Calculated properties

Calculations on NiSi₂O₅ (space group P1) with r2SCAN+U yield a ρ of 2.85 g cm⁻³ and a formation energy with respect to competing phases of 111 meV per atom.
Calculations on Ca2RhSi (space group P4/nmm) with DFT (r2SCAN) yield a net spin moment of 0.06 Bohr magnetons per atom.
With DFT (r2SCAN), we obtain for the (111) facet of calcium chloride (CaCl₂) (space group Fm3̄m) a surface formation energy of 0.21 J m-2.
Calculations on gallium ruthenium niobium oxide (GaRuNbO₆) (space group Pnc2) with DFT (r2SCAN) yield a net spin moment of 0.00 Bohr magnetons per atom.
Calculations on the Ti-Cu-Au compound TiCu₃Au₂ (space group P4/mmm) with DFT (r2SCAN) (remark: the magnetic order is undecided) yield a maximum local magnetic moment of 0.76 Bohr magnetons, a saturation magnetization of 0.00 T, a magnitude of the spin polarization at the Fermi level of 0.00 % and an energy gain of the FM state over the most stable alternative spin configuration of -2 meV per magnetic atom.
Calculations on cobalt manganese oxide (CoMn₃O₄) (space group Amm2) with r2SCAN+U yield a B0 of 116 GPa.
Calculations on vanadium manganese carbide (V₂MnC) (space group P6₃/mmc) with DFT (r2SCAN) yield a ρ of 5.84 g cm⁻³, an E_coh per atom of 5.39 eV/atom and a density of states at the Fermi level of 0.593 per eV per atom.
Calculations on ZrAsP (space group P4/nmm) with r2SCAN+rVV10 yield a ρ of 6.01 g cm⁻³, an E_coh per atom of 5.19 eV/atom and a density of states at the Fermi level of 0.281 per eV per atom.